Computed values

crystal & symmetry & theory & lead of the lowest order, collinear or not, over parallel spins [meV per magnetic atom] \\
\hline
RuO(OH) & Pmn21 & r2SCAN meta-GGA & 0.0 \\
nickel manganese oxide Ni$_2$MnO$_4$ & Cmmm & r2SCAN+U & 75 \\